When the reaction Ta-O-H* + GaMe3 → Ta-O-GaMe2* + CH4 (next cycle's ligand exchange; following O-H* + TaCl5 → O-TaCl4* + HCl and then O-TaCl4* + H2O → O-TaCl3(OH)* + HCl and then O-TaCl3(OH)* + H2O → O-TaCl2(OH)2* + HCl and then O-TaCl2(OH)2* + H2O → O-TaCl(OH)3* + HCl and then O-TaCl(OH)3* + H2O → O-Ta(OH)4* + HCl; the grafted Ta is bonded to one O and one OH of the surface) on (101) surface of α-cristobalite SiO2 with 4.9 Q³ silanols per nm² (periodic cell with a 1.63 nm² cross section) is calculated with r²SCAN+rVV10, the slab HOMO energy vs. vacuum before reaction is -7.53 eV and the E_LUMO of the slab vs. vacuum (before the step) is -1.79 eV.
We ran r²SCAN+rVV10 on the etch step (*Ge)2(*GeH)Ge• + HCl(g) → (*Ge)2(*GeH)GeCl + H(g) (the dangling bond taking Cl from HCl) on H-terminated Ge(100)-(2×1) (one H per dimer atom) (periodic slab with a lateral area of 1.28 nm²) (remark: its k-points omit Γ, so the gap may be too wide) and found that its slab HOMO energy vs. vacuum before the reaction step is -4.93 eV, its energy of the lowest unoccupied state of the initial slab, referenced to vacuum is -4.18 eV and its slab HOMO energy vs. vacuum after reaction, with any gas-phase product removed is -5.22 eV.
We ran r²SCAN+rVV10 on the etch step F(g) → F (on the site's neighbour Si), with the surface's Si-Si parted (the first reaction of F• near the Si-Si back bond of (*Ge)(*Si)(*SiF)SiF; Ge in place of one of the site's Si neighbours) on F-terminated Si(100)-(2×1) (one F per dimer atom) (periodic slab with a lateral area of 1.18 nm²) (remark: its k-points omit Γ, so the gap may be too wide) and found that its slab HOMO energy vs. vacuum before the reaction step is -6.74 eV and its energy of the lowest unoccupied state of the initial slab, referenced to vacuum is -5.31 eV.
When the etch step (*N)2Si(OH)2 + H2O(g) + H2O(g) → (*N)Si(OH)3 + *NH + H2O(g) (H2O breaking the Si-N back bond, with a second H2O as the proton's relay; once the site has reacted with 1 H2O) on a-Si3N4 surface model with 4.3 NH2 sites and 4.3 NH sites per nm² (1.16 nm² slab cell, reaction at the Si with starting bonds of 1.63 and 1.66 Å to O and 1.75 and 1.79 Å to N, of which the 1.75 Å one is cleaved) is calculated with r²SCAN+rVV10 (remark: one patch of a glass that a learned potential made; one site of one small amorphous model; the surface is metastable, as it has a lower form), the slab HOMO energy vs. vacuum before the reaction step is -4.94 eV and the energy of the lowest unoccupied state of the initial slab, referenced to vacuum is -1.01 eV.
When the etch step (*Ge)2(*SiH)Ge• + CH2F2(g) → (*Ge)2(*SiH)GeF + CH2F(g) (the dangling bond taking F from CH2F2) on Si0.5Ge0.5(100)-(2×1), with one H on each dimer atom (1.22 nm² cell) is calculated with r²SCAN+rVV10 (remark: its k-points omit Γ, so the gap may be too wide; one random arrangement of the alloy), the slab HOMO energy vs. vacuum before the reaction step is -4.99 eV, the energy of the lowest unoccupied state of the initial slab, referenced to vacuum is -4.10 eV and the slab HOMO energy vs. vacuum after reaction, with any gas-phase product removed is -5.38 eV.
We ran r²SCAN+rVV10 on the reaction O-H* + Sn(tBu)(NMe2)3 → O-Sn(tBu)(NMe2)2* + HNMe2 (first ligand exchange) on hydroxylated α-Al2O3 (0001) with a bridging OH density of 15.3 nm⁻² (periodic cell with a 1.37 nm² cross section) and found that its slab HOMO energy vs. vacuum before reaction is -5.57 eV, its E_LUMO of the slab vs. vacuum (before the step) is -0.60 eV and its Δμz per cell at the TS relative to the surface before reaction (z along the outward normal) is 0.10 e Å.